TiN(111) covered by 2/3 ML O + 1/3 ML OH, both on the N sites that continue the bulk lattice, Cl atom (bonded to Mo, and to Ti of the surface; Cl-Mo 2.61 Å, Cl-surface Ti 2.39 Å) of intact adsorbed MoOCl4, at a coverage of 1.08/nm² by r²SCAN ΔSCF on r²SCAN+rVV10 geometries (remark: its lab check passed, but had no case like this; an idealized termination; a bond of the surface opens) => binding energy E_b of the chlorine 2p3/2 level with respect to the Fermi energy after calibration to one experimental line 198.52 eV